formula & symmetry & theory & modulus of rigidity (G) [GPa] & elastic modulus (E) [GPa] \\
\hline
Ba2Pd & No. 164 & r2SCAN meta-GGA & 6 & 15 \\
ZnMn4Fe3N8 & No. 115 & r2SCAN meta-GGA & 54 & 146 \\
Ba3C4N2 & No. 14 & r2SCAN meta-GGA & 20 & 52 \\
GaO & No. 41 & r2SCAN meta-GGA & 49 & 126 \\